When the δ-Ni2Si(100)/tetragonal BiOI(001) interface is calculated with r2SCAN+rVV10 with HSE06 band edges (remark: this method failed a lab check: a barrier's change between two metals on one substrate), the ΦBn is -0.487 eV and the ΦBp is 2.50 eV. We ran r2SCAN+rVV10 with HSE06 band edges on the δ-NbN(100)/orthorhombic CaSc2O4(001) interface (remark: this method failed a lab check: a barrier's change between two metals on one substrate) and found that its ΦBn is 1.00 eV and its ΦBp is 4.19 eV. We ran r2SCAN+rVV10 with HSE06 band edges on the fcc Al(111)/hexagonal Ba4Ta2O9(0001) interface (remark: this method failed a lab check: a barrier's change between two metals on one substrate) and found that its ΦBn is 4.75 eV and its ΦBp is 0.853 eV. When the hexagonal C(0001)/corundum-type Mg4Nb2O9(0001) interface is calculated with r2SCAN+rVV10 with HSE06 band edges (remark: this method failed a lab check: a barrier's change between two metals on one substrate), the ΦBn is 3.58 eV and the ΦBp is 1.67 eV. When Im-3m Nb(110) on P-3m1 HfS2(0001) is calculated with r2SCAN+rVV10 with HSE06 band edges (remark: this method failed a lab check: a barrier's change between two metals on one substrate), the ΦBn is 0.233 eV and the ΦBp is 1.61 eV. When the orthorhombic RuB2(001)/orthorhombic BaGeO3(001) interface is calculated with r2SCAN+rVV10 with HSE06 band edges (remark: this method failed a lab check: a barrier's change between two metals on one substrate), the ΦBn is 0.265 eV and the ΦBp is 5.24 eV. We ran r2SCAN+rVV10 with HSE06 band edges on the hexagonal AuSn(10-10)/trigonal SrZn2P2(0001) interface (remark: this method failed a lab check: a barrier's change between two metals on one substrate) and found that its ΦBn is 0.926 eV and its ΦBp is 0.520 eV. We ran r2SCAN+rVV10 with HSE06 band edges on the body-centered tetragonal In(101)/zinc-blende ZnTe(110) interface (remark: this method failed a lab check: a barrier's change between two metals on one substrate) and found that its ΦBn is 1.21 eV and its ΦBp is 0.821 eV. Measurements on In on ZnTe find a Schottky barrier for holes of 1 eV (film, 1e+18 carriers per cm³, p-type, N-doped, diode ideality factor near 2, capacitance-voltage). When the Pt(111)/single-layer Sb2Te3 junction is calculated with r2SCAN+rVV10 with HSE06 band edges (remark: this method failed a lab check: a barrier's change between two contacts, against spectra), the ΦBn is 0.0172 eV and the ΦBp is 0.717 eV. When the cubic TiN(100)/defect chalcopyrite ZnIn2Se4(001) interface, fit 2 is calculated with r2SCAN+rVV10 with HSE06 band edges (remark: this method failed a lab check: a barrier's change between two metals on one substrate), the ΦBn is 0.0262 eV and the ΦBp is 1.79 eV. We ran r2SCAN with hybrid band edges on a-Ga0.7Sc0.3O1.5 on GaN (remark: a learned potential made the glass; this method failed a lab check: barrier for electrons) and found that its CBM of the insulator relative to the semiconductor is 0.824 eV. We ran r2SCAN with HSE06 band edges on the Sb/AlSb(001) interface (remark: this method failed a lab check: a barrier's change between two contacts on one III–V crystal; this method failed a lab check: a barrier's change between two nitrides or other such compounds on Si or Ge) and found that its ΦBn is 0.626 eV and its ΦBp is 0.945 eV.